DFT results

MoNi3 [Pmmn, #59]; DFT-LDA; DOS within ~0.2 eV of EF 0.748 states/eV per atom
In2Sn [C2/m], (010) surface, 8.4 Å film; DFT (PBE) (remark: doubtful: the k-mesh, or the interpolation on it, may be too coarse); DOS within ~0.2 eV of EF 0.610 states/eV per atom
AgIn [P-6m2, #187], (11-20) facet, film thickness 6.5 Å; WC; DOS within ~0.2 eV of EF 0.395 states/eV per atom
TiCrC2 [R-3m, #166], (10-10) facet, film thickness 4.3 Å; DFT (PBEsol) (remark: doubtful); DOS within ~0.2 eV of EF 0.769 states/eV per atom
PdNiGe2 [Pmm2, #25], (110) facet, film thickness 9.7 Å; DFT (PBE) (remark: doubtful); DOS within ~0.2 eV of EF 0.317 states/eV per atom
Co5Pt [P2/m, #10], (001) facet, film thickness 18.4 Å; DFT (PBEsol); DOS within ~0.2 eV of EF 1.058 states/eV per atom; spin polarization ratio near the Fermi energy -68.70 %; largest local spin magnetic moment μ_spin 1.921 Bohr magnetons
TiNbSi4 [F222, #22], (110) facet, film thickness 4.1 Å; DFT (PBE); DOS within ~0.2 eV of EF 0.629 states/eV per atom
Ta2VC3 [I4/mmm], (110) surface, 4.4 Å film; DFT (PBE); DOS within ~0.2 eV of EF 0.452 states/eV per atom
RuCoAl2 [P4/mmm, #123], (110) facet, film thickness 4.1 Å; r2SCAN meta-GGA; DOS within ~0.2 eV of EF 0.554 states/eV per atom; spin polarization ratio near the Fermi energy 13.85 %; largest local spin magnetic moment μ_spin 1.485 Bohr magnetons
Au2InGa2 [P6_3/mmc, #194]; DFT-LDA; DOS within ~0.2 eV of EF 0.371 states/eV per atom
L12 PdAu3 [Pm-3m]; DFT (PBEsol) (remark: doubtful); DOS within ~0.2 eV of EF 0.317 states/eV per atom; mean magnitude of the group velocity on the Fermi surface 8.362 10⁵ m/s
B2 NiAl [Pm-3m], (101) surface, 12.2 Å film; DFT-LDA; DOS within ~0.2 eV of EF 0.425 states/eV per atom
Hf4ZnSn [C2/m], (010) surface, 7.3 Å film; DFT-LDA; DOS within ~0.2 eV of EF 0.919 states/eV per atom
TiRuNiAl [P4mm], (110) surface, 4.3 Å film; DFT (PBE); DOS within ~0.2 eV of EF 0.742 states/eV per atom
NiCu4Al5 [Cm], (010) surface, 6.1 Å film; r2SCAN meta-GGA (remark: doubtful); DOS within ~0.2 eV of EF 0.479 states/eV per atom
Nb2Mo3 [C2/m], (100) surface, 19.4 Å film; DFT-LDA; DOS within ~0.2 eV of EF 0.648 states/eV per atom